Simulation summary

Mg2PbI6 (space group C2/m) by DSH => theoretical bandgap energy 3.9 eV
BaV2As2O11 (space group R-3m) by MACE-MPA-0 (machine-learned potential) => second-order elastic constant C44 31.03 GPa, Poisson's ratio (Voigt–Reuss–Hill average) 0.288, longitudinal wave velocity of the polycrystalline aggregate 5.369 km/s, speed of sound (shear waves, polycrystal) 2.929 km/s, ΘD (elastic) 393.4 K
Ba2LuPO6 (space group Fm-3m) by HSE06 => theoretical minimum direct energy gap 6.292 eV
lanthanum copper oxytelluride (space group P4/nmm) by PBEsol => formation energy from the elements -1.9 eV/atom
HfZrCu (space group P4/nmm) by PBEsol => lowest ω_opt(Γ) (< 0 if imaginary) 69.76 cm-1, phonon-limited basal-plane resistivity at 300 K 25.34 μΩ·cm, ρph(300 K) along c 35.58 μΩ·cm, electron-phonon coupling constant λ 0.359, electronic MFP λe (T = 300 K) 6.764 nm
TiNbC2 (space group Pmm2) by MACE-MPA-0 (machine-learned potential) => lowest ω_opt(Γ) (< 0 if imaginary) 77.60 cm-1
VTi2SiC4 (space group P3m1), uniaxial strain ∥ [11-20]: -1% by r2SCAN => DOS within ~0.2 eV of EF 0.321 states/eV per atom, strain-induced change in total energy 0.910 meV per atom, tension-positive uniaxial stress -2.484 GPa
Sc2InC (space group R3m) by mBEEF (remark: doubtful: it includes the strain energy of another functional's geometry) => formation energy from the elements -0.6 eV/atom
Ba2SrPbPt2O6 (space group Cm), -0.8% (010) biaxial strain by HSE06 => strain-induced change in total energy 1.229 meV per atom, average in-plane stress (tensile positive) -1.548 GPa
Ga2SeS (space group R3m) by r²SCAN+rVV10 => cell volume per atom 23 Å³/atom
InB3As2Sb2 (space group R3m) by HISS (remark: doubtful) => theoretical minimum direct energy gap 0.540 eV
InAl4P5 (space group I-4m2) by HSE06 (remark: doubtful) => electron effective mass 0.37 m0
La2Zn2AsSbO2 (space group P4mm) by PBEsol => lowest ω_opt(Γ) (< 0 if imaginary) 62.31 cm-1
Ca2Cu2PAs (space group P-6m2) by PET-OMAD-S (machine-learned potential) => formation energy from the elements -0.9 eV/atom
NiAs-type NbS (space group P63/mmc), +3% biaxial strain in the (10-10) plane by r2SCAN => theoretical bandgap energy 0.0 eV
Nb2S (space group P4/nmm), uniaxially strained by +3% along [110], zero transverse strain by r²SCAN+D3(BJ) (remark: without LO-TO splitting) => highest phonon wavenumber at q = 0 (without LO–TO splitting) 319 cm-1
hexagonal vanadium disilicide, +1% (11-20) biaxial strain by r2SCAN (remark: without LO-TO splitting) => highest phonon wavenumber at q = 0 (without LO–TO splitting) 412 cm-1
monoclinic zirconium(IV) molybdate (space group C2/c) by HSE06 => theoretical bandgap energy 4.4 eV
BaAgZn2Ga (space group Imm2), at 3 GPa by PBEsol => DOS within ~0.2 eV of EF 0.486 states/eV per atom
SrAgIrGe2 (space group I-4m2) by PBEsol => mass per unit volume 9.004 g/cc, mean nearest-neighbour distance 2.689 Å, unit-cell edge length a 4.313 Å, lattice parameter c 10.56 Å, average nearest-neighbor distance at the 4-coordinate Ag site 2.531 Å
Cs2KGaF6 (space group Fm-3m), in the unit cell of Rb2KGaF6 by LDA => theoretical minimum direct energy gap 6.305 eV
Pt2CoNi (space group C2/m) by PBEsol => cell volume per atom 13 Å³/atom
Ga3Al2As4Sb (space group Imm2) by PBEsol => mh* (harmonic average over directions) 0.117 m0, Hill shear modulus 38.50 GPa, modulus of elasticity (Hill average) 96.68 GPa, Poisson's ratio (Voigt–Reuss–Hill average) 0.256, estimated Vickers hardness (empirical correlation) 5.813 GPa
Ta2NiAl3 (space group P63/mmc) by HSEsol+SOC => cell volume per atom 14 Å³/atom
Sr2TiGaN (space group P4/mmm) by optPBE-vdW => DOS within ~0.2 eV of EF 0.569 states/eV per atom, spin polarization near EF 46.34 %, maximum atom-resolved spin moment 0.820 μB
Cs2La2ZnCdS6 (space group Amm2) by WC (remark: doubtful) => mh* (harmonic average over directions) 0.850 m0
Ga3P2Sb (space group Imm2) by PET-OMat-S (machine-learned potential) => cell volume per atom 24 Å³/atom
RhNiAl2 (space group P4/mmm) by r2SCAN => cell volume per atom 13 Å³/atom
InAl2N3 (space group P-3m1), uniaxial strain ∥ [11-20]: +1.6% by HSE06 => theoretical minimum direct energy gap 4.078 eV
RuNiCuGa (space group F-43m) by vdW-DF2 (remark: without LO-TO splitting) => highest phonon wavenumber at q = 0 (without LO–TO splitting) 198 cm-1
Ba2Nb2O7 (space group C2/m), uniaxially strained by +3% along [010], zero transverse strain by GW (G₀W₀@PBEsol) => theoretical minimum direct energy gap 5.728 eV
K2PtS2 (space group Cmc21) by evGW0@PBEsol => theoretical minimum direct energy gap 3.243 eV